DFT results

Within r2SCAN meta-GGA, MgAgAs-type PtTiGe is found to have a formation energy from the elements of -0.98 eV/atom. BiSeS in C2/m, monoclinic was studied in r2SCAN meta-GGA, where its CBM effective mass equals 0.26 mₑ.